Simulation summary

r2SCAN ΔSCF on r2SCAN+rVV10 geometries run on (NH₂ + H)/Si(100)-(2×1) (one pair per dimer, all NH₂ on one side of the row), Si atom (bonded to 4 Cl, and to N of the surface) of intact adsorbed SiCl4, adsorbed at an areal density of 0.85/nm² (remark: not checked against measurements) finished: initial-state Si 2p3/2 chemical shift referenced to Si bonded to 4 Cl atoms in the free SiCl₄ molecule = -0.92 eV
r2SCAN ΔSCF on r2SCAN+rVV10 geometries run on bare AlN(10-10), Si atom (bonded to 3 Cl and Si; one of 2 alike) of intact adsorbed Si2Cl6, coverage 1.08 per nm² (remark: not checked against measurements; at best metastable, as a reacted form is lower) finished: initial-state contribution to the Si 2p3/2 core-level shift relative to Si bonded to 3 Cl and Si in gas-phase Si₂Cl₆ = 0.97 eV
r2SCAN ΔSCF on r2SCAN+rVV10 geometries run on NH-terminated TiN(111) (1 ML of NH on the sites of the next N layer), Si atom (in C4H12NSi; bonded to 2 H and N, and to N of the surface) of the adsorbed product of the step N-H* + SiH2(NEt2)2 → N-SiH2(NEt2)* + HNEt2, adsorbed at an areal density of 1.08/nm² (remark: not checked against measurements; an idealized termination; the product may have lower forms) finished: initial-state part of the Si 2p3/2 shift (relative to Si bonded to 2 H and 2 N in gaseous SiH2(NEt2)2, after adding the adsorbate-free surface's work function) = -0.55 eV